Zn at the Σ7 (321)[-111] symmetric tilt grain boundary in fcc Rh, substituting on the most compressed Rh site, one solute atom per 0.81 nm²; DFT (r2SCAN) (remark: this method missed its lab check); segregation energy from a substitutional site in bulk Rh (negative if bound): 0.01 eV